Within HSE, the V_O-C_Al associate in sapphire (Al2O3) (total magnetic moment 0 μB for q = +1 and 1 μB for q = 0, metastable configuration at q = +1) (remark: it has rearranged away from the named sites; one charge is never the lowest (negative U); such barriers missed their lab check, and real ones can be far lower) is found to have a classical activation energy for electron capture at charge +1, from the CC diagram of 0.88 eV, a Marcus barrier for conduction-band electron capture by the +1 charge state of 0.79 eV, a classical hole capture barrier at charge 0 from the configuration coordinate diagram of 0.88 eV and a Marcus barrier height for hole trapping at the defect with charge 0 of 0.69 eV.